Computed values

Within r²SCAN, monoclinic TlNbO4 [P2/c, monoclinic] is found to have a nearest-neighbour bond length d(Nb–O) of 1.88 Å and a nearest-neighbour bond length d(Tl–O) of 2.19 Å.
hexagonal CoAl6Ge2 [P-62m, hexagonal] was studied in r²SCAN, where its nearest-neighbour bond length d(Co–Al) equals 2.42 Å and its nearest-neighbour bond length d(Al–Ge) equals 2.57 Å.
breathing pyrochlore LiInCr4O8 was studied in r²SCAN+U, where its nearest-neighbour bond length d(Cr–O) equals 1.97 Å, its nearest-neighbour bond length d(Li–O) equals 2.01 Å and its nearest-neighbour bond length d(In–O) equals 2.04 Å.
Within r²SCAN, tetragonal Nb5Ga3 [I4/mcm, tetragonal] is found to have a shortest Ga–Ga bond length of 2.53 Å, a shortest Nb–Nb bond length of 2.53 Å and a nearest-neighbour bond length d(Nb–Ga) of 2.72 Å.
Within r²SCAN+rVV10, La3AlTiSe7 [P63] is found to have a nearest-neighbour bond length d(Al–Se) of 2.36 Å, a nearest-neighbour bond length d(Ti–Se) of 2.68 Å and a nearest-neighbour bond length d(La–Se) of 3.00 Å.
Within r²SCAN, KNiPuS3 [Cmcm] is found to have a nearest-neighbour bond length d(Ni–S) of 2.26 Å, a nearest-neighbour bond length d(Pu–S) of 2.69 Å and a nearest-neighbour bond length d(K–S) of 3.25 Å.
rhombohedral Y2NiIr3 [R-3m, rhombohedral] was studied in r²SCAN, where its nearest-neighbour bond length d(Ni–Ir) equals 2.58 Å and its nearest-neighbour bond length d(Y–Ir) equals 2.99 Å.
Within r²SCAN+rVV10, monoclinic Tl3ErBr6 [C2, monoclinic] is found to have a nearest-neighbour bond length d(Er–Br) of 2.76 Å and a nearest-neighbour bond length d(Tl–Br) of 3.21 Å.
monoclinic K2Np2TiS6 [C2/m, monoclinic] was studied in r²SCAN+rVV10, where its nearest-neighbour bond length d(Ti–S) equals 2.50 Å, its nearest-neighbour bond length d(Np–S) equals 2.75 Å and its nearest-neighbour bond length d(K–S) equals 3.14 Å.
Within r²SCAN+rVV10, monoclinic La3BiPN [P21/m, monoclinic] is found to have a nearest-neighbour bond length d(La–N) of 2.24 Å, a nearest-neighbour bond length d(La–P) of 2.86 Å and a nearest-neighbour bond length d(La–Bi) of 3.28 Å.
La3Ir2Si4 [C2/m] was studied in r²SCAN, where its nearest-neighbour bond length d(Ir–Si) equals 2.37 Å and its nearest-neighbour bond length d(La–Si) equals 3.04 Å.
trigonal Ta3NbC2As2 [P3m1, trigonal] was studied in r²SCAN, where its nearest-neighbour bond length d(Ta–C) equals 2.21 Å, its nearest-neighbour bond length d(Nb–C) equals 2.24 Å and its nearest-neighbour bond length d(Ta–As) equals 2.66 Å.
Within r²SCAN+U, BaHo2CoO5 [Pnma] is found to have a nearest-neighbour bond length d(Co–O) of 2.00 Å, a nearest-neighbour bond length d(Ho–O) of 2.29 Å and a nearest-neighbour bond length d(Ba–O) of 2.70 Å.
monoclinic Pb2P3O10 [Cm, monoclinic] was studied in r²SCAN, where its nearest-neighbour bond length d(P–O) equals 1.49 Å and its nearest-neighbour bond length d(Pb–O) equals 2.36 Å.
orthorhombic TaV2B4 [Immm, orthorhombic] was studied in r²SCAN, where its shortest B–B bond length equals 1.79 Å, its nearest-neighbour bond length d(V–B) equals 2.23 Å and its nearest-neighbour bond length d(Ta–B) equals 2.37 Å.
Within r²SCAN, Sr8GaSn2 [C2/m] is found to have a nearest-neighbour bond length d(Sr–Ga) of 3.36 Å and a nearest-neighbour bond length d(Sr–Sn) of 3.36 Å.